DFT-PBEsol gives rhombohedral B4C (R-3m) a lattice constant a of 5.619 Å and a lattice constant c of 12.07 Å. Measurements on it find a = 5.6, c = 12.086 Å.
DFT-PBEsol gives neutral antisite Mg on the Zn sublattice in MgO2Zn (P-4m2) (64-atom cell, from the pure elements) (remark: doubtful: it includes the strain energy of another functional's geometry) a defect formation energy of -2.4 eV.
DFT-PBE predicts that ZrPtSi2 (Pmn21) has a lattice constant a of 4.088 Å, a lattice constant b of 5.820 Å, a lattice constant c of 5.346 Å, a density of 8.942 g/cm³, a mean distance to the nearest neighbour of 2.593 Å and a shortest distance between two atoms of 2.525 Å.
DFT-PBE predicts that the (101) surface of BaRu2P2 (I4/mmm) (11.4 Å film) (remark: doubtful: it includes the strain energy of another functional's geometry) has a surface energy of 1.4 J/m2.
Stillinger-Weber (force field) gives the (010) surface of CdSe3Zn2 (Imm2) (12.5 Å film) a surface energy of 0.9 J/m2.
DFT-PBEsol gives LiNaO6Ta2 (R3) a bulk modulus of 85 GPa.
PET-OMAD-S (machine-learned potential) predicts that neutral antisite Be on the Ta sublattice in BeTa2 (I4/mcm) (24-atom cell, Ta-rich) has a defect formation energy of 2.1 eV.
DFT-PBEsol gives a (110) thin film of CdPt2Zn (about 8 Å thick, with Ag for the outermost Cd) a work function of 5.0 eV.
BLYP gives the (100) surface of Ga5PAs2Sb2 (Imm2) (6.3 Å film) an electron affinity of 4.1 eV.
MACE-MPA-0+D3(BJ) (machine-learned potential) gives As4Cs3O8Rb (Pm) a transverse speed of sound in a polycrystal of 1.393 km/s and an elastic Debye temperature of 165.4 K.
DFT-PBEsol predicts that As substituting for P in MoP (P3m1) (under -0.8% of biaxial strain in the (0001) plane, 1 in 18) (remark: doubtful: it includes the strain energy of another functional's geometry) has a substitution energy of 1.2 eV.
rev-vdW-DF2 gives Se incorporated on the S sublattice in 2H-S2Ta (1 in 16) (remark: doubtful: it includes the strain energy of another functional's geometry) a substitution energy of 0.7 eV.
RPBE gives the (010) surface of MoSi8Ta2W (Cmm2) (12.0 Å film) a calculated band gap of 0.0 eV.
DFT-r2SCAN gives delta1-MoN a density of states within about 0.2 eV of the Fermi level of 0.515 states/eV per atom and a mean Fermi velocity of 6.631 10⁵ m/s.
DFT-PBE gives N incorporated on the C sublattice (site 3 of 5) in C5Si4Sn (P3m1) (1 in 15) (remark: doubtful) a substitution energy of 0.0 eV.
HSE06@PBE gives the (110) surface of CaC2-I (I4/mmm) (13.5 Å film) a calculated band gap of 2.8 eV.
MS2 predicts that GeSi7 (P-43m) has a calculated widest gap near the Fermi level of 0.883 eV and a calculated gap between filled and empty levels of 0.883 eV.
DFT-PBEsol gives Co9Pd5 (P3m1) a density of states within about 0.4 eV of the Fermi level of 0.989 states/eV per atom, a spin polarisation near the Fermi level of -60.52 % and a largest spin moment on one atom of 1.921 μB.
PBE+D3(BJ) gives a neutral Sn vacancy in HfZrSnSe6 (P3m1) (36-atom cell) (remark: doubtful: the moment doesn't fit the electron count, so bands are partly filled on this k-mesh) a net spin moment of the cell of 1.556 μB and a largest spin moment on one atom of 0.176 μB.
DFT (LDA) predicts that a nanosheet of CdI4Mg has a calculated band gap of 2.4 eV.
DFT-HSE06 gives SnGe2N4 (Cc) a calculated widest gap near the Fermi level of 2.255 eV and a calculated gap between filled and empty levels of 2.255 eV.
PET-OMat-S (machine-learned potential) gives the (0001) surface of ReW3 (R-3m) (5.4 Å film) a surface energy of 3.2 J/m2.
WC gives the (001) surface of MoGeSi (Cmcm) (11.6 Å film) (remark: doubtful: it includes the strain energy of another functional's geometry) a surface energy of 2.1 J/m2.
DFT-PBEsol predicts that Al2As3GaInSb (Pm) has a density of 4.735 g/cm³, a mean distance to the nearest neighbour of 2.523 Å, a lattice constant a of 7.230 Å, a lattice constant b of 4.157 Å, a lattice constant c of 7.231 Å and a β of the conventional cell of 109.2 °.
DFT-PBEsol predicts that a neutral Ga vacancy in a sheet of GaSe (32-atom cell) has a calculated widest gap near the Fermi level of 1.130 eV and a calculated gap between filled and empty levels of 0.000 eV.
DFT-PBE gives the (11-20) surface of IrCuAl3 (P3m1) (8.4 Å film) a surface energy of 1.5 J/m2.
DFT-PBEsol predicts that a (11-20) thin film of Ca2N (about 9 Å thick, with Ba for the outermost Ca) has a density of states within about 0.2 eV of the Fermi level of 0.364 states/eV per atom.
rSCAN predicts that the (110) surface of zinc-blende GaP (3.9 Å film) (remark: doubtful: it includes the strain energy of another functional's geometry) has a surface energy of 0.7 J/m2. Experimentally, the (110) surface of GaP (F-43m) has a surface energy of 1.9 J/m² (zinc-blende, (110) face).
DFT-r2SCAN predicts that a nanosheet of O3Sn2Zn (remark: doubtful: it relaxed to a cell whose proportions differ from the given one's by over 8%) has an electron affinity of 2.8 eV.
PET-OMat-S (machine-learned potential) predicts that AgLiNbTaTe6 (Cm) has a shear modulus (Hill average) of 16.38 GPa, a Young's modulus (Hill average) of 43.51 GPa, a highest zone-centre vibration of the computed cell of 384.5 cm⁻¹ and an energy of mixing from LiAgTa2Te6 and LiAgNb2Te6 in the C2/m structure of -0.894 meV/atom.
DFT-PBEsol predicts that the (001) surface of MnSe (Fm-3m) (10.5 Å film) (remark: not the ground state) has a net moment of 2.2 μB/atom.
DFT-PBEsol predicts that LiNaNbO6Ta (R3) has a lattice constant a of 5.281 Å and a lattice constant c of 14.84 Å.